DFT results

1. Cu2CdGeSe3S (Cm, #8): r2SCAN meta-GGA bulk elastic modulus 67 GPa
2. Pr3P2 (R-3m, #166): r2SCAN+rVV10 barrier height for layer gliding 7.62 meV/Å^2, sliding energy barrier (higher value if there are two interlayer gaps) 7.62 meV/Å^2